{"formula": "Mo₃S₃Se₂Te", "sg": "P3m1, trigonal", "xc": "r2SCAN+D3(BJ)", "volume [Å³ per atom]": 19.8}